DFT results

At the mBEEF level, Y6Cu6Te2Se in P-62m, hexagonal (remark: doubtful: it includes the strain energy of another functional's geometry) shows an energy relative to the composition-weighted average of Y2Cu2Te and Y2Cu2Se in their P-6m2 forms of 5.128 meV atom⁻¹.